Computed values

gaseous AsH2(iPr), name: isopropylarsine by binary-encounter-Bethe (BEB) theory on Hartree-Fock orbitals with an ωB97M-V threshold (remark: this method missed its lab check) => peak total electron-impact ionization cross section 12.8 Å²
gaseous Zn(OAc), name: (acetato)zinc by binary-encounter-Bethe (BEB) theory on G0W0 levels//ωB97X-D3(BJ) (remark: this method missed its lab check) => peak total electron-impact ionization cross section 10.7 Å²
gaseous Ga(NCO)2, name: bis(isocyanato)gallium by binary-encounter-Bethe (BEB) theory on Hartree-Fock orbitals with an ωB97M-V threshold (remark: this method missed its lab check) => peak total electron-impact ionization cross section 10.4 Å²
gaseous MoCl(CO)3, name: tricarbonylchloromolybdenum by binary-encounter-Bethe (BEB) theory on G0W0 levels//ωB97X-D3(BJ) (remark: not checked against measurements) => peak total electron-impact ionization cross section 17.7 Å², electron energy at the peak of the ionization cross section 81 eV
gaseous SiFBr3, name: tribromofluorosilane by binary-encounter-Bethe (BEB) theory on Hartree-Fock orbitals with an ωB97M-V threshold (remark: this method missed its lab check) => peak total electron-impact ionization cross section 14.0 Å²
gaseous MgCl(OMe), name: chloro(methoxo)magnesium by binary-encounter-Bethe (BEB) theory on G0W0 levels//ωB97X-D3(BJ) (remark: this method missed its lab check) => peak total electron-impact ionization cross section 11.1 Å²
gaseous Cu(dmae)2, name: bis(2-dimethylaminoethoxo)copper by binary-encounter-Bethe (BEB) theory on Hartree-Fock orbitals with an ωB97M-V threshold (remark: not checked against measurements; its ionization threshold is unsure) => peak total electron-impact ionization cross section 29.5 Å², electron energy at the peak of the ionization cross section 86 eV
gaseous CoCp(vtms), name: (cyclopentadienyl)(vinyltrimethylsilane)cobalt by binary-encounter-Bethe (BEB) theory on G0W0 levels//ωB97X-D3(BJ) (remark: not checked against measurements) => peak total electron-impact ionization cross section 34.4 Å², electron energy at the peak of the ionization cross section 76 eV
gaseous Ge(NH2)2, name: diamidogermanium by binary-encounter-Bethe (BEB) theory on G0W0 levels//ωB97X-D3(BJ) (remark: this method missed its lab check) => peak total electron-impact ionization cross section 9.56 Å²
gaseous InCl(OEt), name: chloro(ethoxo)indium by binary-encounter-Bethe (BEB) theory on Hartree-Fock orbitals with an ωB97M-V threshold (remark: this method missed its lab check) => peak total electron-impact ionization cross section 13.6 Å²
gaseous Sc(SH)2, name: bis(sulfanyl)scandium by binary-encounter-Bethe (BEB) theory on G0W0 levels//ωB97X-D3(BJ) (remark: not checked against measurements) => peak total electron-impact ionization cross section 13.5 Å², electron energy at the peak of the ionization cross section 58 eV
gaseous RuF2(NH2), name: amidodifluororuthenium by binary-encounter-Bethe (BEB) theory on G0W0 levels//ωB97X-D3(BJ) (remark: not checked against measurements; a ground state's spin is unsure) => peak total electron-impact ionization cross section 10.9 Å², electron energy at the peak of the ionization cross section 93 eV
gaseous SiHBr, name: bromosilylene by binary-encounter-Bethe (BEB) theory on Hartree-Fock orbitals with an ωB97M-V threshold (remark: this method missed its lab check) => peak total electron-impact ionization cross section 8.19 Å²
gaseous Zn(O2CH), name: (formato)zinc by binary-encounter-Bethe (BEB) theory on G0W0 levels//ωB97X-D3(BJ) (remark: this method missed its lab check) => peak total electron-impact ionization cross section 8.15 Å²
gaseous AlH2(OSiH3), name: dihydrido(siloxo)aluminium by binary-encounter-Bethe (BEB) theory on G0W0 levels//ωB97X-D3(BJ) (remark: this method missed its lab check) => peak total electron-impact ionization cross section 9.47 Å²
gaseous CH3CCl3, name: 1,1,1-trichloroethane by binary-encounter-Bethe (BEB) theory on G0W0 levels//ωB97X-D3(BJ) (remark: this method missed its lab check) => peak total electron-impact ionization cross section 15.0 Å²